| Crystal | Symmetry | System | Method | Result |
|---|---|---|---|---|
| SiSn | P63mc | (11-20) surface, 8.4 Å film, hydrogen-capped | LDA | ionization potential (IP) 4.80 eV |
| Ni1 Pt2 | No. 139 | (100) face, thickness t = 6.8 Å | PBEsol | surface energy σ 2.40 J/m² |
| Mo2 Nb1 Si6 | No. 21 | neutral niobium antisite on the molybdenum site, calculated in a cell of 36 atoms | AM05 | electronic density of states near the Fermi level (within about 0.4 eV) 0.286 states/eV per atom |
| Pd3 Pt12 Ru1 | No. 123 | platinum-site nickel (site 4 of 5), site fraction 1/24 | SevenNet-l3i5 (machine-learned potential) | substitution energy -0.01 eV |